Simulation summary

compound, system, method, remark, result
bixbyite Y₂O₃, "O-site N next to an Y vacancy defect, charge 0, spin 1, on the Y site with 6 O at a mean 2.28 Å, about C1 symmetry, nucleus: O with 3 Y at 2.13 to 2.24 Å, 3.56 Å from the atom with the most spin", hybrid DFT (HSE06), -, "a_iso(¹⁷O) -0.76 MHz; axial component of the ¹⁷O hyperfine tensor, (A∥ − A_iso)/2 -0.58 MHz; ¹⁷O quadrupole coupling constant -0.79 MHz; nuclear quadrupole coupling asymmetry η 0.76; spin density integrated over the atom's Voronoi cell 0.006 electrons; atomic p spin population ρ_p (PAW sphere) 0.005 electrons"
H₂O* → OH* + H* step on the (101̄5) facet of Ru precovered with 1.2 DMBD per nm², "1.69 nm² cell, dmbd: 2,3-dimethylbutadiene", rev-vdW-DF2, not checked against measurements, "reaction energy relative to isolated adsorbed species, without coadsorbate interactions -0.94 eV"
amorphous In-Ga-Zn-O (In:Ga:Zn = 1:1:2), "Ga atom (bonded to 4 O; to 5 O without the defect; 2.43 Å from the defect) at an O vacancy holding two H (charge +2; as one H on metal and a hydroxyl; the missing O was bonded to 1 In, 1 Ga and 2 Zn; nearest metals Zn at 2.0 Å, Zn at 2.0 Å, In at 2.2 Å, Ga at 2.4 Å and Zn at 3.4 Å)", HSE06 on r2SCAN geometries, such values missed their lab check; a learned potential made the glass, ⁷¹Ga NMR quadrupolar coupling parameter C_Q -17.7 MHz
amorphous In-Ga-Zn-O (In:Ga:Zn = 2:3:1), "In atom (neighbours O at 2.04, 2.09, 2.09 and 2.20 Å; H at 2.08 Å; nearest metal In at 3.16 Å; 2.08 Å from the defect) at an O vacancy holding one H (charge 0; as H on metal; the missing O was bonded to 3 In; nearest metals In at 2.0 Å, In at 2.1 Å, Ga at 2.4 Å, In at 2.6 Å and Ga at 3.1 Å)", HSE06 on r2SCAN geometries, not checked against measurements; a learned potential made the glass; it may ionize in a larger cell; this method's Ga and In couplings were 30 to 70% too small in two measured radicals; the isotropic part lacks core polarization; this form is never the stable one in HSE06, isotropic hyperfine constant A_iso of ¹¹⁵In 80.2 MHz; principal value of A(¹¹⁵In) with the smallest magnitude 75.8 MHz; ¹¹⁵In A-tensor principal value (middle by absolute value) 77.1 MHz; ¹¹⁵In HFCC (largest-magnitude principal component) 87.9 MHz